* IrSi [Pnma], one H atom captured by the Ir monovacancy, H with 1 Ir and 1 Si neighbors: DFT-r2SCAN d$_{min}$(H-Ir) 1.64 Å, d$_{min}$(H-Si) 1.89 Å, off-center displacement of H from the vacancy at the nearest ideal Ir site 1.20 Å
* H at the Σ5 (210)[001] symmetric tilt grain boundary in fcc Ir, interstitial solute, 1.21×10¹⁴ atoms/cm²: DFT-r2SCAN closest H-Ir approach 1.81 Å, net atomic charge of the H solute from Bader analysis -0.04 e, extra boundary-normal displacement of the grains compared with the clean boundary (positive = expansion) 0.02 Å